{"compound": "bulk ZnTe (F-43m) in which 3.12% of the zinc sites are occupied by gallium (impurity density 5.6×10²⁰ cm⁻³)", "system": "periodic array of neutral dopants, at the undoped r2SCAN+rVV10 lattice, no spin-orbit coupling", "method": "r2SCAN", "remark": "not checked against measurements; its carriers are neither clearly free nor bound", "calculated mean energy of the majority-spin impurity band in the gap (above the valence band edge) [eV]": 1.58, "calculated bottom of the majority-spin impurity band in the gap (above the valence band edge) [eV]": 1.25, "calculated top of the majority-spin impurity band in the gap (above the valence band edge) [eV]": 1.66, "filling of the majority-spin impurity band in the gap [%]": 97, "share on Ga of the majority-spin impurity band in the gap [%]": 30, "share on Ga's neighbors of the majority-spin impurity band in the gap [%]": 49}
{"compound": "hydroxylated α-cristobalite SiO2(101) (single silanols, 4.9 OH/nm²)", "system": "band of the Hf-Cl stretch of Cl bonded to Hf (2 modes per cell) at the reacting site after the step O-HfCl3* + H2O2 → O-HfCl2(OOH)* + HCl (earlier: HfCl4 binds at O-H and loses Cl as HCl), 1.6 nm² cell", "method": "r2SCAN+rVV10", "remark": "such values missed their lab check in r2SCAN+rVV10; the product may have lower forms; less sure, as it couples to atoms that were held", "harmonic wavenumber of the band's lowest mode [cm-1]": 332, "harmonic wavenumber of the band's highest mode [cm-1]": 363, "harmonic wavenumber (as seen by a field normal to the surface) [cm-1]": 363, "harmonic wavenumber (as seen by a field parallel to the surface) [cm-1]": 350}
{"compound": "cubic Y2O3", "space_group": "Ia-3, No. 206", "system": "V_Y-mediated Zn_Y diffusion, path: the lowest for long-range travel, charge -4", "method": "PBEsol", "remark": "the pair may not be bound; a rival form or path lies close; not checked against measurements", "migration volume (positive if pressure raises the barrier) [Å³]": -7.3, "slope of the migration barrier with tensile biaxial strain in the (001) plane (minimum over orientations) [meV/%]": -27, "slope of the migration barrier with tensile biaxial strain in the (001) plane (maximum over orientations) [meV/%]": 223, "slope of the migration barrier with tensile strain under uniaxial stress along [110] (minimum over orientations) [meV/%]": -54, "slope of the migration barrier with tensile strain under uniaxial stress along [110] (maximum over orientations) [meV/%]": 122}
{"compound": "slab model of the orthorhombic Pca21 HfO2 (011) surface (free-standing, 8 cation layers)", "system": "polar axis c, with 1 × (3 O replaced by 2 N) on each face per 37 Å² cell", "method": "one-shot HSE06 on r2SCAN+rVV10 orbitals and geometries", "remark": "not checked against measurements; the k-mesh can miss a band edge", "electron affinity (polarization's positive face) [eV]": 1.76, "electron affinity (polarization's negative face) [eV]": 2.45}
{"compound": "wurtzite GaN", "space_group": "P6_3mc, No. 186", "system": "F atom occupying a N lattice site (F_N), neutral, F relaxed off the site, like an interstitial beside a vacancy", "method": "PBEsol (partly with r2SCAN force constants) + T-matrix", "remark": "not checked against measurements", "lowest resonant phonon-scattering frequency (sharp or broad, from the scattering phase shifts) [THz]": 2.1}
{"compound": "thermal atomic layer deposition of CoSi2 on the Co/Si-terminated (110) surface of CoSi2 by sequential exposure to Co(acac)3 and SiH2Cl2", "system": "doses: 10 Pa for 2 s then 100 Pa for 10 s, with 5 s purges, acac: acetylacetonate", "method": "a mean-field microkinetic model on rev-vdW-DF2 (worse than guessing on published processes)", "remark": "this model missed its lab check; the model has no sink for the precursor's carbon, so any that stays limits growth; some by-products' volatility is assumed; saturation is unsure, as dense layers rebuild the surface; no growth of CoSi2, with solid SiO2 favoured; that may be false, as this functional puts deposition too far uphill; not yet steady", "net Co growth per cycle (400 °C) [atoms/nm²]": 0.0060, "net Si growth per cycle (400 °C) [atoms/nm²]": 0.012}
{"compound": "single Y atom adsorbed on Mo(110)", "method": "transition-state theory on RPBE with r2SCAN+rVV10's prefactor", "remark": "the same calculation in r2SCAN+rVV10 missed its lab check on barriers", "rate per path of hopping in the easiest direction (25 °C) [s⁻¹]": 1e+09, "rate per path of hopping in the easiest direction (100 °C) [s⁻¹]": 4.4e+09, "rate per path of hopping in the easiest direction (250 °C) [s⁻¹]": 2.3e+10, "rate per path of hopping in the easiest direction (400 °C) [s⁻¹]": 5.8e+10}
{"compound": "beta-Ga2O3", "space_group": "C2/m", "system": "Au on Ga's site, on the Ga site with 6 O neighbours at a mean 2.00 Å, net spin 0 μB at charge +2 and 1 μB at charge +1", "method": "DD-r2SCAN", "remark": "such values missed their lab check", "vertical emission energy if radiative (electron capture at charge +2) [eV]": 2.26, "vertical photoionization energy (electron release from charge +1) [eV]": 5.01}
{"compound": "amorphous In-Ga-Zn-O (In:Ga:Zn = 5:1:6)", "system": "Zn atom (bonded to 4 O and 1 H; to 5 O without the defect; 1.93 Å from the defect) at interstitial H (charge -1; as H on metal; nearest metals Zn at 1.7 Å, Zn at 1.9 Å, In at 2.3 Å, Zn at 2.5 Å and Zn at 3.1 Å)", "method": "r2SCAN", "remark": "not checked against measurements; a learned potential made the glass; usually not the lowest form at this charge; includes a lasting rearrangement of the glass; without the cell's charged background, about 0.2 eV higher per unit of positive charge; with the core hole its sign may differ", "initial-state Zn 1s binding-energy shift (relative to its element's mean in the defect-free film) [eV]": 0.67, "initial-state Zn 1s binding-energy shift (relative to the same atom without the defect) [eV]": 0.60}
{"compound": "diamond(100)-(2×1), with one H on each dimer atom, after replacing 11.9 H per nm² by Cl", "system": "removal of one surface atom as CCl4(g), 1.01 nm² cell", "method": "rev-vdW-DF2//r2SCAN+rVV10", "remark": "not checked against measurements; an upper bound", "removal energy (at the easiest site found, with any ligands taken from the surface) [eV]": 3.57}
{"compound": "Ga3AlP4", "space_group": "P-43m", "system": "interstitial Li, an ordered alloy, with the pure elements as reservoirs", "method": "rev-vdW-DF2 with HSE06 band edges", "remark": "a lower state may be missing; not checked against measurements", "formation energy with Fermi level in mid gap [eV]": -0.21, "most stable charge with Fermi level in mid gap [e]": 1}
{"compound": "MoI4/Si-terminated Mo3Si(110) with an I precoverage of 5.9 nm⁻²", "system": "1.35 nm² cell", "method": "RPBE//rev-vdW-DF2", "remark": "the same calculation in rev-vdW-DF2 missed its lab check on clean surfaces; it may split as it lands; it binds differently on the clean surface", "change in adsorption energy from the clean surface (positive if weaker) [eV]": 2.31}
{"compound": "Ti substituting for Sc at the Σ11 (113)[1-10] symmetric tilt grain boundary in L12 Al3Sc", "system": "0.9 solute atoms per nm²", "method": "RPBE", "remark": "not checked against measurements", "segregation energy from the same sort of site in bulk Al3Sc (negative if bound) (most stable site) [eV]": -0.17}
{"compound": "fluorine interstitial (F_i) in amorphous InGaZnO4", "system": "at a site where it rests at charge -1 as a fluoride ion, with F bonded to Ga at 1.94 Å, Zn at 2.00 Å, Fermi level at the conduction band minimum, against ½F2", "method": "r2SCAN", "remark": "a learned potential made the glass; not checked against measurements; one site in one model; includes a lasting rearrangement of the glass", "formation energy (charge -1) [eV]": -3.20}
{"compound": "rhombohedral YOF", "system": "P atom occupying an Y lattice site (P_Y), in the growth that favours it most, with chemical potentials relative to the elements of 0 eV for P and -3.99 eV for Y", "method": "r2SCAN with HSE06 band edges", "remark": "not checked against measurements", "formation energy with Fermi level at valence band top (charge -1) [eV]": 8.36, "formation energy with Fermi level at valence band top (charge -2) [eV]": 13.32}
{"compound": "dimerized Ge(100)-(2×1), θ(H) = 1 ML, one H on every dimer atom", "system": "reaction Ge-H* + Si2Cl6 → Ge-Cl* + SiH(SiCl3)Cl2 (ligand's swap with surface hydrogen; SiCl3 = trichlorosilyl), 1.28 nm² cell", "method": "rev-vdW-DF2//r2SCAN+rVV10", "remark": "not checked against measurements", "adsorption energy before reaction (negative if bound) [eV]": -0.44, "reaction energy (from the separated reactants to the separated products) [eV]": 0.10, "reaction energy (from the separated reactants to the adsorbed products, before desorption) [eV]": -0.33, "desorption energy of the gaseous product [eV]": 0.43}